Simulation summary

Q: What does PBEsol give for As replacing Fe in rhombohedral BiFeO3 (site fraction 1/8) (remark: doubtful: the moment doesn't fit the electron count, so bands are partly filled on this k-mesh)?
A: The total magnetization of the cell is 4.75 μ_B and the maximum local spin moment is 3.560 μ_B.

Task: estimate the r2SCAN result for Ta3 W5 (space group Im-3m, no. 229).
Answer: bulk modulus B 275 GPa

Task: estimate the r2SCAN result for Si replacing Ge in Ge2 Ir1 (space group Fm-3m, no. 225) (site fraction 1/16).
Answer: cell parameter a 5.905 angstrom, mean distance between the dopant and its 4 nearest neighbours 2.487 angstrom and relative change in mean atomic volume -0.661 %

Task: estimate the r2SCAN result for a neutral Ge vacancy defect (site 3 of 3) in Ge4 Pd1 Pt3 Y2 (space group P-4m2, no. 115) (30 atoms/cell).
Answer: electronic DOS in a window of about ±0.4 eV centered on the Fermi energy 0.455 states/eV per atom

Q: What does r2SCAN give for the (100) surface of La2Cu2Ga (space group Immm) (6.4 Å film)?
A: The average distance from each atom to its closest neighbor is 2.695 angstrom, the film thickness t from the outermost nuclear positions is 4.434 angstrom and the minimum atomic pair distance r_min is 2.377 angstrom.

Task: estimate the BLYP result for the (10-10) facet of NiAs-type BaO (16.2 Å thick film).
Answer: VBM depth below vacuum 0.8 eV
As measured, BaO (Fm-3m) has an ionisation energy of 5 eV (photoemission threshold).

Q: What does PBEsol give for Ni4 Rh3 (space group I4/mmm, no. 139)?
A: The total magnetic moment per atom is 0.5 μ_B/atom.

Task: estimate the r2SCAN result for the (100) facet of Ge2 Ru2 Yb1 (space group I4/mmm, no. 139) (6.3 Å thick film).
Answer: E_surf 1.9 J m-2

Task: estimate the HISS result for the (010) surface of Co3PdNi6 (space group P21/m) (3.5 Å film) (remark: doubtful: it includes the strain energy of another functional's geometry).
Answer: E_surf 1.4 J m-2

Task: estimate the PBEsol result for Pd replacing Ni (site 1 of 4) in In2 Ni9 Sn1 (space group P4/mmm, no. 123) (site fraction 1/36).
Answer: ΔE_sub -0.2 eV

Q: What does rVV10 give for a 2D form of ordered W0.5Mo0.5S0.5Se1.5 (space group P2_1/m, no. 11) (number of layers: 1)?
A: The cleavage energy E_cl is 0.5 J m-2.

Task: estimate the TASK result for a neutral Mg vacancy defect (next to 6 Mg and 8 Rh) in Mg2 Rh3 Si1 (space group Cmmm, no. 65) (36 atoms/cell).
Answer: electronic DOS in a window of about ±0.4 eV centered on the Fermi energy 0.273 states/eV per atom